Simulation summary

| crystal | symmetry | method | energy of the lowest d-d exciton by the Bethe-Salpeter equation [eV] |
|---|---|---|---|
| CoTi2O5 | Cmcm | the spin-polarised Bethe-Salpeter equation (on G0W0's levels from HSE06) | 0.09 |
| Na2MnO3 | C2/m, monoclinic | the spin-polarised Bethe-Salpeter equation (on G0W0's levels from HSE06) | 2.51 |
| NiWO4 | P2/c | the spin-polarised Bethe-Salpeter equation (on G0W0's levels from HSE06) | 0.79 |
| gaspéite (nickel carbonate) | - | the spin-polarised Bethe-Salpeter equation (on G0W0's levels from HSE06) | 0.79 |
| NaCu(SO4)F | C2/c | the spin-polarised Bethe-Salpeter equation (on G0W0's levels from HSE06) | 0.62 |